Crystal  Space group  Functional  Net moment [μB per atom]
YCu3Sb3  P6_3/mmc  r²SCAN+rVV10  0.00
TaSiN3  Cc  r2SCAN  0.00
ZnZrO3  R3c  r2SCAN  0.00
Ti13Mn5Cu6O4  R-3m  r2SCAN  0.09